Computed values

formula & case & method & remark & minimum He ion energy to give the threshold recoil [eV] & minimum Ne ion energy to give the threshold recoil [eV] & minimum Ar ion energy to give the threshold recoil [eV] & minimum Kr ion energy to give the threshold recoil [eV] & minimum Xe ion energy to give the threshold recoil [eV] & minimum electron energy to give the threshold recoil [keV] \\
\hline
Mo(110), with half a layer of O in threefold hollows (2×1), then modified (added F: 7.2 per nm²) & recoil ejection of F from the surface, kick along the outward normal to the F atom, which has 3 F-Mo bonds to the surface and lies 0.02 Å below the highest atom, 1.12 nm² cell at 0 K & r2SCAN molecular dynamics & this method missed its lab check on differences between elements' cohesive energies; from the kinematics of one elastic head-on hit from behind, so not a sputtering threshold & 8.89 & 5.12 & 5.85 & 8.48 & 11.6 & 42.5 \\